* hexagonal HgNi3O4 in P6_3/mmc: spin-polarised G₀W₀@HSE06 (with r²SCAN+U's spin-orbit coupling added) conduction band edge spin splitting (HSE06+G0W0 with SOC) 0.00 eV, fundamental gap from one-shot GW on top of HSE06 including spin–orbit effects 1.81 eV, separation between the CBM and the lowest empty d state in spin-orbit-corrected one-shot GW starting from HSE06 3.69 eV
* orthorhombic La2CuO4: spin-polarised G₀W₀@HSE06 (with r²SCAN+U's spin-orbit coupling added) conduction band edge spin splitting (HSE06+G0W0 with SOC) 0.00 eV, fundamental gap from one-shot GW on top of HSE06 including spin–orbit effects 4.08 eV, separation between the CBM and the lowest empty d state in spin-orbit-corrected one-shot GW starting from HSE06 0.05 eV
* monoclinic Cu2Cd3O5 in C2/c: spin-polarised G₀W₀@HSE06 (with r²SCAN+U's spin-orbit coupling added) conduction band edge spin splitting (HSE06+G0W0 with SOC) 0.18 eV, fundamental gap from one-shot GW on top of HSE06 including spin–orbit effects 1.46 eV, separation between the CBM and the lowest empty d state in spin-orbit-corrected one-shot GW starting from HSE06 1.76 eV